Ru2IrNiAl4 (R-3m), neutral Ir vacancy, 32-atom cell, from the pure elements by DFT (r2SCAN) → defect formation energy 2.91 eV
Sn3AgAu4Sr2 (P-4m2), V(Au)^{×} defect (site 2 of 3), 30-atom cell, from the pure elements by DFT (PBEsol) → defect formation energy 0.76 eV
Zn2Mg9Sr3 (Immm), V(Sr)^{×} defect (17-fold site), 42-atom cell, from the pure elements by r2SCAN+D3(BJ)+SOC (remark: doubtful: it includes the strain energy of another functional's geometry) → defect formation energy 1.77 eV
Au2RuZr (P4/mmm), Zr(Ru)^{×} defect, 32-atom cell, from the pure elements by WC (remark: doubtful: it includes the strain energy of another functional's geometry) → defect formation energy 0.53 eV